| formula | space group | method | result |
|---|---|---|---|
| Ca2Co3As4 | P-4m2 | r2SCAN | mean Bader effective charge Q_B of Ca 1.41 e; mean Bader effective charge Q_B of Co -0.03 e; mean Bader effective charge Q_B of As -0.68 e |
| SiCl2 | C2/c | r2SCAN+rVV10 | mean Bader effective charge Q_B of Si 1.50 e; mean Bader effective charge Q_B of Cl -0.75 e |
| Dy3Ru2Ge3 | Cmcm, No. 63 | r2SCAN | mean Bader effective charge Q_B of Dy 1.52 e; mean Bader effective charge Q_B of Ru -0.99 e; mean Bader effective charge Q_B of Ge -0.86 e |
| BaAu4In6 | P-6m2 | r2SCAN | mean Bader effective charge Q_B of Ba 1.32 e; mean Bader effective charge Q_B of Au -1.01 e; mean Bader effective charge Q_B of In 0.45 e |
| Mg4Pd15Cu | P4/mmm, No. 123 | r2SCAN | mean Bader effective charge Q_B of Mg 1.62 e; mean Bader effective charge Q_B of Pd -0.45 e; mean Bader effective charge Q_B of Cu 0.32 e |
| Rb3Ag2MgBr9 | P-3m1, No. 164 | r2SCAN+rVV10 | mean Bader effective charge Q_B of Rb 0.88 e; mean Bader effective charge Q_B of Ag 0.67 e; mean Bader effective charge Q_B of Mg 1.71 e; mean Bader effective charge Q_B of Br -0.63 e |
| YRuRhSn | F-43m, No. 216 | r2SCAN | mean Bader effective charge Q_B of Y 1.59 e; mean Bader effective charge Q_B of Ru -0.88 e; mean Bader effective charge Q_B of Rh -0.97 e; mean Bader effective charge Q_B of Sn 0.26 e |
| HfZrNbAu | P4mm, No. 99 | r2SCAN | mean Bader effective charge Q_B of Hf 1.02 e; mean Bader effective charge Q_B of Zr 1.09 e; mean Bader effective charge Q_B of Nb -0.55 e; mean Bader effective charge Q_B of Au -1.56 e |
| V4Rh4Ir5 | I4/m, No. 87 | r2SCAN | mean Bader effective charge Q_B of V 1.30 e; mean Bader effective charge Q_B of Rh -0.43 e; mean Bader effective charge Q_B of Ir -0.69 e |
| TiTaFe2 | P4/mmm, No. 123 | r2SCAN | mean Bader effective charge Q_B of Ti 1.27 e; mean Bader effective charge Q_B of Ta 0.83 e; mean Bader effective charge Q_B of Fe -1.05 e |
| RbAgCdSe2 | Cmme, No. 67 | r2SCAN+rVV10 | mean Bader effective charge Q_B of Rb 0.83 e; mean Bader effective charge Q_B of Ag 0.17 e; mean Bader effective charge Q_B of Cd 0.74 e; mean Bader effective charge Q_B of Se -0.87 e |
| Mg2Ni3O8 | C2/m, No. 12 | r2SCAN+U | mean Bader effective charge Q_B of Mg 1.77 e; mean Bader effective charge Q_B of Ni 1.56 e; mean Bader effective charge Q_B of O -1.03 e |
| LaRhPtAs2 | P4/nmm | r2SCAN | mean Bader effective charge Q_B of La 1.64 e; mean Bader effective charge Q_B of Rh -0.43 e; mean Bader effective charge Q_B of Pt -0.86 e; mean Bader effective charge Q_B of As -0.18 e |
| Nb14RhGa | Cmmm, No. 65 | r2SCAN | mean Bader effective charge Q_B of Nb 0.16 e; mean Bader effective charge Q_B of Rh -1.46 e; mean Bader effective charge Q_B of Ga -0.79 e |
| Sr2InZrO6 | P21/c, No. 14 | r2SCAN | mean Bader effective charge Q_B of Sr 1.63 e; mean Bader effective charge Q_B of In 1.97 e; mean Bader effective charge Q_B of Zr 2.62 e; mean Bader effective charge Q_B of O -1.31 e |
| C13H20BrNO2 | P-1, No. 2 | r2SCAN+rVV10 | mean Bader effective charge Q_B of C 0.17 e; mean Bader effective charge Q_B of H 0.10 e; mean Bader effective charge Q_B of O -1.18 e; mean Bader effective charge Q_B of N -1.02 e; mean Bader effective charge Q_B of Br -0.75 e |
| Mn3W(PO4)6 | R3, No. 146 | r2SCAN+U | mean Bader effective charge Q_B of Mn 2.18 e; mean Bader effective charge Q_B of W 3.35 e; mean Bader effective charge Q_B of P 3.90 e; mean Bader effective charge Q_B of O -1.39 e |
| Cs2PdF6 | Fm-3m, No. 225 | r2SCAN | mean Bader effective charge Q_B of Cs 0.94 e; mean Bader effective charge Q_B of Pd 1.86 e; mean Bader effective charge Q_B of F -0.62 e |
| Ni6AlAs | P4/mmm, No. 123 | r2SCAN | mean Bader effective charge Q_B of Ni -0.32 e; mean Bader effective charge Q_B of Al 2.05 e; mean Bader effective charge Q_B of As -0.12 e |
| Rb3Ca2PaTe6 | C2/m | r2SCAN+rVV10 | mean Bader effective charge Q_B of Rb 0.78 e; mean Bader effective charge Q_B of Ca 1.48 e; mean Bader effective charge Q_B of Pa 1.97 e; mean Bader effective charge Q_B of Te -1.21 e |
| Rb2Na3InI6 | C2/m, No. 12 | r2SCAN+rVV10 | mean Bader effective charge Q_B of Rb 0.81 e; mean Bader effective charge Q_B of Na 0.87 e; mean Bader effective charge Q_B of In 0.63 e; mean Bader effective charge Q_B of I -0.81 e |
| BiHg2I2 | P-1, No. 2 | r2SCAN+rVV10 | mean Bader effective charge Q_B of Bi 0.52 e; mean Bader effective charge Q_B of Hg 0.13 e; mean Bader effective charge Q_B of I -0.39 e |
| K5O2I | Cmcm, No. 63 | r2SCAN+rVV10 | mean Bader effective charge Q_B of K 0.77 e; mean Bader effective charge Q_B of O -1.51 e; mean Bader effective charge Q_B of I -0.84 e |
| ScIrIn5 | P4/mmm, No. 123 | r2SCAN | mean Bader effective charge Q_B of Sc 1.40 e; mean Bader effective charge Q_B of Ir -1.36 e; mean Bader effective charge Q_B of In -0.01 e |
| Ti2Si | P63/mmc, No. 194 | r2SCAN | mean Bader effective charge Q_B of Ti 0.91 e; mean Bader effective charge Q_B of Si -1.81 e |
| Sr2P3 | P21/c | r2SCAN+rVV10 | mean Bader effective charge Q_B of Sr 1.42 e; mean Bader effective charge Q_B of P -0.95 e |
| La6ZnIn5 | Cmmm, No. 65 | r2SCAN | mean Bader effective charge Q_B of La 1.20 e; mean Bader effective charge Q_B of Zn -0.98 e; mean Bader effective charge Q_B of In -1.24 e |
| W3Te4 | R-3, No. 148 | r2SCAN+rVV10 | mean Bader effective charge Q_B of W 0.59 e; mean Bader effective charge Q_B of Te -0.44 e |
| RbTlFe2Cl8 | C2/m, No. 12 | r2SCAN+U+rVV10 | mean Bader effective charge Q_B of Rb 0.89 e; mean Bader effective charge Q_B of Tl 0.81 e; mean Bader effective charge Q_B of Fe 1.62 e; mean Bader effective charge Q_B of Cl -0.62 e |
| CaMg8Ag4 | I4/mmm, No. 139 | r2SCAN | mean Bader effective charge Q_B of Ca 1.34 e; mean Bader effective charge Q_B of Mg 1.14 e; mean Bader effective charge Q_B of Ag -2.62 e |
| CoAuGe2 | R-3m, No. 166 | r2SCAN | mean Bader effective charge Q_B of Co -0.10 e; mean Bader effective charge Q_B of Au -0.21 e; mean Bader effective charge Q_B of Ge 0.15 e |
| CdSnSbP | Cc, No. 9 | r2SCAN+rVV10 | mean Bader effective charge Q_B of Cd 0.50 e; mean Bader effective charge Q_B of Sn 0.71 e; mean Bader effective charge Q_B of Sb -0.38 e; mean Bader effective charge Q_B of P -0.82 e |